First-principles data

polar Pca2₁ phase of Hf₀.₅Zr₀.₅O₂ with 3.12 cat.% Y and 3.12 cat.% Ta, stress-free, one quasi-random Hf15Zr15YTaO64 cell, uniform polarization reversal with the polar and spacer layers swapping roles
functional: r2SCAN+rVV10
remark: this method missed its lab check; another path to the same state is lower; real films switch at far lower fields
intrinsic switching field from the maximum slope of the energy path, forward: 15.2 MV/cm
backward-switching intrinsic E_c, from the steepest gradient of the energy–polarization path: 15.8 MV/cm

Y-substituted Al₀.₇₅Sc₀.₂₅N in the layered hexagonal phase, kept flat, with Y at 12.5% cation-site occupancy, stress-free, one quasi-random Al30Sc12Y6N48 cell
functional: r2SCAN+rVV10
cell volume normalised by the number of cation sites: 23.01 Å³
unit-cell c/a ratio: 1.257

arsenic-doped phosphorene, arsenic on the phosphorus site, free-standing monolayer
functional: rev-vdW-DF2
remark: not checked against measurements
formation energy when neutral (from solid As and black P): 0.14 eV
formation energy when neutral (with P from the monolayer itself and the rest from the elements): 0.25 eV

gaseous NiI, name: nickel monoiodide
functional: binary-encounter-Bethe (BEB) theory on Hartree-Fock orbitals with an ωB97M-V threshold
remark: not checked against measurements; its ionization threshold is unsure; Hartree-Fock's electronic state may differ from DFT's
maximum total electron-impact ionization cross section: 8.63 Å²
energy of the electron-impact ionisation cross-section maximum: 56 eV

conversion of one adsorbed N₂H₄ to 2 adsorbed NH₂ species on the ruthenium (0001) surface precovered by NH at an areal density of 5.9 per nm², 1.02 nm² cell
functional: RPBE//rev-vdW-DF2
remark: any barrier to entering the layer is left out
transition-state energy relative to the gas-phase reactant: 0.02 eV

an isolated pair of neutral Fe and Se atoms, lowest electronic state found, head-on collision, by centre-of-mass energy
functional: scalar-relativistic ωB97M-V
remark: not checked against measurements
closest-approach distance at 1 eV: 1.683 Å
closest-approach distance at 3 eV: 1.611 Å
closest-approach distance at 10 eV: 1.463 Å
closest-approach distance at 30 eV: 1.257 Å
closest-approach distance at 100 eV: 1.006 Å
closest-approach distance at 300 eV: 0.788 Å

gaseous CuCl(NH3), name: amminechlorocopper
functional: binary-encounter-Bethe (BEB) theory on Hartree-Fock orbitals with an ωB97M-V threshold
remark: not checked against measurements; its ionization threshold is unsure; Hartree-Fock's electronic state may differ from DFT's
total electron impact ionisation cross-section at 10 eV: 0.310 Å²
total electron impact ionisation cross-section at 12 eV: 1.03 Å²
total electron impact ionisation cross-section at 15 eV: 2.15 Å²
total electron impact ionisation cross-section at 20 eV: 3.85 Å²
total electron impact ionisation cross-section at 30 eV: 6.44 Å²
total electron impact ionisation cross-section at 50 eV: 8.83 Å²

a-InZnO (In:Zn = 1:2), O atom (bonded to 3 In and 1 Zn; 2.97 Å from the defect) at an O vacancy (charge +2; the missing O was bonded to 3 In and 2 Zn; nearest metals Zn at 2.2 Å, In at 2.4 Å, In at 2.4 Å, Zn at 2.4 Å and In at 2.6 Å)
functional: LAK on r2SCAN geometries
remark: such values missed their lab check; a learned potential made the glass
¹⁷O C_Q: 1.45 MHz